Computed values

[PET-OMat-S (machine-learned potential)] Y₈Te (No. 189), neutral Teᵢ, 27-atom cell, Y-rich: defect formation energy = 1.8 eV
[hybrid DFT (HSE06)] Ca₂PtSi (No. 160), neutral V(Ca) (site 1 of 2), 28-atom cell, from the pure elements (remark: doubtful: it includes the strain energy of another functional's geometry): defect formation energy = 2.5 eV